{"compound": "Ir₂RhTe₆(110) surface", "space_group": "C2/m", "system": "film thickness 7.9 Å", "method": "HISS", "calculated E_gap [eV]": 0.00}
{"compound": "AlMg₃Sr₄", "space_group": "P4/mmm", "method": "MS-B86bl", "electronic DOS in a window of about ±0.4 eV centered on the Fermi energy [states/eV per atom]": 0.761}
{"compound": "iron tetrachloride (FeCl₄)", "space_group": "Cmmm", "system": "neutral vacancy on the chlorine sublattice (2-fold site), 40 atoms/cell", "method": "rVV10", "average outward movement of the atoms coordinating the defect site [Å]": 0.155, "max. displacement of host atoms [Å]": 0.219}
{"compound": "Br₃Cu₂HgI", "space_group": "Cm", "system": "neutral vacancy on the bromine sublattice (site 2 of 2), 35-atom cell, chemical potentials of the pure elements", "method": "PET-OMat-S (machine-learned potential)", "energy of formation [eV]": 1.35}